Crystal; System; Functional; Remark; Result
a-InGaZnO (In:Ga:Zn = 3:2:1); O atom (bonded to 2 In and 1 Ga at 1.87 to 2.20 Å), melt-quench model no. 7, without defects; HSE06 on r²SCAN geometries; "such values missed their lab check; a learned potential made the glass"; C_Q(¹⁷O) 5.00 MHz
α-gallium(III) nitride; In_Ga-Zn_Ga pair, charge 0, spin 1/2, about Cs symmetry, nucleus: N with 3 Ga at 1.94 to 1.95 Å and 1 Zn at 2.13 Å, with the most spin; HSE; -; "¹⁴N principal hyperfine coupling constant (smallest in magnitude) -2.92 MHz; principal component of A(¹⁴N) with the second-largest magnitude -2.93 MHz; A(¹⁴N) principal value (largest in magnitude) 64.4 MHz; core polarisation term of the ¹⁴N isotropic HFCC -23.0 MHz"
hydrolysis of Si(C2H5)(CH3)2-OSiH3 at the Si-O bond by H2O in water (cluster model of a silylated oxide or low-k film); in neat water with 3 additional explicit waters, direct route without adduct formation; ωB97M-V/C-PCM//B3LYP-D4; this method missed its lab check; "activation free energy at 25 °C (largest rise from the reactants or any earlier minimum) 157.9 kJ mol⁻¹; per-bond log10 TST rate (rate in s⁻¹) in water alone at T = 25 °C -14.9"
HF-induced Si–C bond rupture in Si(OH)3-CH2SiH3 (a molecular model of SiC or SiCO) in aqueous media; microsolvated by 6 additional H2O, c(etchant) = 1 mol/L, dissociative path; ωB97M-V/C-PCM//B3LYP-D4; "this method missed its lab check; no saddle was found, so a constrained structure stands in for it"; relative Gibbs energy of transition state 3 (Si-F formation and 2 H transfers, separated reactants = 0, 25 °C) 152.6 kJ mol⁻¹
Zn2SnO4 (P4122) with Ga on 6.25% of the Zn sites (1.5×10²¹ cm⁻³); periodic array of neutral dopants, site beside 6 O, at the undoped r2SCAN lattice, site symmetry 2, no spin-orbit coupling; TASK on r²SCAN geometries; "not checked against measurements; another form is close in energy, and other methods may prefer it"; EF − EC 1.294 eV
amorphous Ta2O5 with a surface OH density of 4.7 nm⁻²; "Ta atom (in C6H19N3OTa; bonded to 3 N and O, and to 2 O of the surface) of the adsorbed product of the step O-Ta(NMe2)4* + H2O → O-Ta(NMe2)3(OH)* + HNMe2 (earlier: Ta(NMe2)5 binds at O-H and loses NMe2 as HNMe2), 0.79 nm⁻² coverage"; r²SCAN ΔSCF on r²SCAN+rVV10 geometries; "not checked against measurements; one small patch, and a learned potential made the glass; the surface is metastable, as it has a lower form; the product may have lower forms; less sure for a transition metal in a compound"; "ΔBE of Ta 4f7/2 vs. 5-fold N-coordinated Ta in gas-phase Ta(N(CH3)2)5 0.45 eV; initial-state part of the Ta 4f7/2 shift (relative to Ta bonded to 5 N in gaseous Ta(NMe2)5) 1.19 eV; final-state (screening) part of the Ta 4f7/2 shift (relative to Ta bonded to 5 N in gaseous Ta(NMe2)5) -0.74 eV"
amorphous In-Zn oxide (In:Zn = 2:1); "O atom (bonded to 1 In and 2 Zn; 2.97 Å from the defect) at interstitial H (charge -1; as H on metal; nearest metals In at 1.8 Å, In at 1.9 Å, Zn at 2.9 Å, In at 3.0 Å and In at 3.2 Å)"; r²SCAN; "not checked against measurements; a learned potential made the glass; usually not the lowest form at this charge; without the cell's charged background, about 0.2 eV higher per unit of positive charge; with the core hole its sign may differ"; "O 1s binding energy shift without final-state effects, relative to the O average in the defect-free film -0.27 eV; O 1s binding energy shift in the initial-state approximation, relative to the same atom without the defect 0.03 eV"
Si2Cl6 adsorbed on Si-terminated IrSi(011) (axes b < a < c) precovered with 3.8 PF3 per nm²; surface cell area 1.57 nm²; rev-vdW-DF2; -; "adsorbate net charge from Bader charge analysis 0.03 e; adsorption-induced work function change -0.07 eV; highest harmonic vibrational frequency of the adsorbate 593 cm-1"